compound; system; theory; remark; result
clean Mo(110); band of the symmetric C-H stretch of CH3 bonded to O (one mode per cell) at the reacting site before the step OMe* → H2C=O* + H* (earlier: OMe is adsorbed alone), 1.1 nm² cell; PBEsol; such values missed their lab check in r2SCAN+rVV10; ω_harm 2932 1/cm
(-111) facet of monoclinic HfO2 hydroxylated to 2.3 terminal and 2.3 bridging OH sites per nm²; "band of the bend of OH bonded to two Hf (the highest in wavenumber of 7 such; one mode per cell) at the reacting site before the step O-H* + O-Hf(OH)3* → (O)2Hf(OH)2* + H2O (earlier: HfCl4 binds at O-H and loses Cl as HCl, then H2O replaces the grafted group's Cl with OH, releasing HCl (three times)), 1.3 nm² cell"; r2SCAN+rVV10; such values missed their lab check in r2SCAN+rVV10; "ω_harm 1096 1/cm; harmonic frequency with H replaced by D 794 1/cm"
low-cristobalite SiO2(101) (single-silanol coverage: 4.9 nm⁻²); "band of the rock of CH3 bonded to Si (the lower in wavenumber of 2 such; 3 modes per cell) at the reacting site after the step O-H* + SiMe3(NC4H8) → O-SiMe2(NC4H8)* + CH4, 1.6 nm² cell"; rev-vdW-DF2; "such values missed their lab check in r2SCAN+rVV10; the product may have lower forms; less sure, as it couples to atoms that were held"; mean harmonic wavenumber weighted by IR intensity 699 1/cm
4H-silicon carbide; pair made of magnesium incorporated on the silicon sublattice and boron incorporated on the silicon sublattice (MgSi–BSi), 4H polytype, charge -2, C1 symmetry, local vibrational mode: the 3rd highest of 3, mostly of atoms other than the defect's B, in a phonon gap; HSE06 at r2SCAN's lattice; its lab check passed, but had no case like this; harmonic vibrational wavenumber 663 1/cm